We ran HSE06 on r2SCAN geometries on an In atom (bonded to 6 O at 2.12 to 2.28 Å) in non-crystalline In-Ga oxide of metal composition In:Ga = 1:1 (defect-free, melt-quenched sample 6) (remark: such values missed their lab check, which had only other elements; a learned potential made the glass) and found that its C_Q(¹¹⁵In) is -162 MHz. We ran r²SCAN on an In atom (bonded to 6 O; 3.61 Å from the defect) at an O vacancy (charge +2; the missing O was bonded to 1 In, 1 Ga and 2 Zn; nearest metals Ga at 2.3 Å, Zn at 2.3 Å, Zn at 2.5 Å, In at 2.6 Å and Zn at 3.1 Å) in non-crystalline In–Ga–Zn oxide with [In]:[Ga]:[Zn] = 3:2:1 (remark: such values missed their lab check, which had only other elements; a learned potential made the glass) and found that its C_Q(¹¹⁵In) is -193 MHz and its asymmetry parameter η of the electric field gradient tensor is 0.71. When an In atom (bonded to 5 O; to 6 O without the defect; 3.92 Å from the defect) at interstitial H (charge -1; as a hydroxyl; nearest metals In at 2.4 Å, In at 2.6 Å, In at 2.8 Å, In at 2.8 Å and In at 3.5 Å) in non-crystalline In-Ga oxide of metal composition In:Ga = 3:1 is calculated with r²SCAN (remark: such values missed their lab check, which had only other elements; a learned potential made the glass; it may ionize in a larger cell; metals trap two of the electrons, and in HSE06 such forms are almost never as stable as charge +1; includes a lasting rearrangement of the glass), the C_Q(¹¹⁵In) is -265 MHz and the asymmetry parameter η of the electric field gradient tensor is 0.20. When an In atom (bonded to 6 O; 3.80 Å from the defect) at interstitial H (charge -1; as H on metal; nearest metals Zn at 1.6 Å, In at 1.9 Å, Zn at 2.2 Å, In at 3.2 Å and In at 3.2 Å) in non-crystalline In-Zn oxide of metal composition In:Zn = 1:1 is calculated with r²SCAN (remark: such values missed their lab check, which had only other elements; a learned potential made the glass; usually not the lowest form at this charge), the C_Q(¹¹⁵In) is -71 MHz and the asymmetry parameter η of the electric field gradient tensor is 0.75. We ran r²SCAN on an In atom (bonded to 7 O at 2.06 to 2.52 Å) in non-crystalline In-Ga oxide of metal composition In:Ga = 2:1 (defect-free, melt-quenched sample 7) (remark: such values missed their lab check, which had only other elements; a learned potential made the glass) and found that its C_Q(¹¹⁵In) is -163 MHz and its asymmetry parameter η of the electric field gradient tensor is 0.83. We ran r²SCAN on an In atom (bonded to 5 O at 2.00 to 2.25 Å) in In₂O₃ (amorphous) (defect-free, melt-quenched sample 7) (remark: such values missed their lab check, which had only other elements; a learned potential made the glass; the sign means little, as η is near 1) and found that its C_Q(¹¹⁵In) is 240 MHz and its asymmetry parameter η of the electric field gradient tensor is 0.96. We ran r²SCAN on an In atom (bonded to 6 O; 2.38 Å from the defect) at an O vacancy (charge +2; the missing O was bonded to 3 In and 1 Ga; nearest metals In at 2.4 Å, In at 2.5 Å, In at 2.5 Å, Ga at 2.5 Å and Ga at 3.2 Å) in non-crystalline In–Ga–Zn oxide with [In]:[Ga]:[Zn] = 1:4:1 (remark: such values missed their lab check, which had only other elements; a learned potential made the glass; includes a lasting rearrangement of the glass) and found that its C_Q(¹¹⁵In) is -207 MHz and its asymmetry parameter η of the electric field gradient tensor is 0.55. When an In atom (bonded to 5 O and 1 H; to 6 O without the defect; 2.23 Å from the defect) at an O vacancy holding one H (charge -1; as H on metal; the missing O was bonded to 3 In and 1 Ga; nearest metals In at 2.0 Å, Ga at 2.1 Å, In at 2.2 Å, In at 2.2 Å and Zn at 3.3 Å) in non-crystalline In–Ga–Zn oxide with [In]:[Ga]:[Zn] = 3:1:2 is calculated with HSE06 on r2SCAN geometries (remark: such values missed their lab check, which had only other elements; a learned potential made the glass; it may ionize in a larger cell; metals trap two of the electrons, and in HSE06 such forms are almost never as stable as charge +1), the C_Q(¹¹⁵In) is 212 MHz. We ran r²SCAN on an In atom (bonded to 5 O at 2.07 to 2.26 Å) in non-crystalline In-Zn oxide of metal composition In:Zn = 5:1 (defect-free, melt-quenched sample 3) (remark: such values missed their lab check, which had only other elements; a learned potential made the glass) and found that its C_Q(¹¹⁵In) is 185 MHz and its asymmetry parameter η of the electric field gradient tensor is 0.75. We ran LAK on r2SCAN geometries on an In atom (bonded to 5 O; 3.05 Å from the defect) at interstitial H (charge +1; as a hydroxyl; nearest metals Ga at 2.3 Å, Ga at 2.4 Å, In at 2.5 Å, Ga at 3.0 Å and In at 3.0 Å) in non-crystalline In-Ga oxide of metal composition In:Ga = 1:2 (remark: such values missed their lab check, which had only other elements; a learned potential made the glass) and found that its C_Q(¹¹⁵In) is 293 MHz. We ran r²SCAN on an In atom (with a share of the trapped electrons; neighbours O at 2.03, 2.10, 2.26 and 2.52 Å; nearest metal In at 2.85 Å; 1.89 Å from the defect) at an O vacancy (charge 0; the missing O was bonded to 4 In; nearest metals In at 1.8 Å, In at 1.9 Å, In at 2.3 Å, In at 2.8 Å and Zn at 3.8 Å) in non-crystalline In–Ga–Zn oxide with [In]:[Ga]:[Zn] = 3:1:1 (remark: such values missed their lab check, which had only other elements; a learned potential made the glass; the structure isn't a minimum in HSE06; includes a lasting rearrangement of the glass; the sign means little, as η is near 1) and found that its C_Q(¹¹⁵In) is 259 MHz and its asymmetry parameter η of the electric field gradient tensor is 1. When an In atom (with a share of the trapped electrons; neighbours O at 2.07, 2.14, 2.15 and 2.15 Å; nearest metal In at 2.95 Å; 4.33 Å from the defect) at interstitial H (charge -1; as a hydroxyl; nearest metals In at 2.4 Å, In at 2.5 Å, In at 2.7 Å, In at 2.9 Å and Ga at 3.2 Å) in amorphous In-Ga-Zn oxide (In:Ga:Zn = 10:1:1) is calculated with LAK on r2SCAN geometries (remark: such values missed their lab check, which had only other elements; a learned potential made the glass; it may ionize in a larger cell; metals trap two of the electrons, and in HSE06 such forms are almost never as stable as charge +1; includes a lasting rearrangement of the glass), the C_Q(¹¹⁵In) is 207 MHz and the asymmetry parameter η of the electric field gradient tensor is 0.47.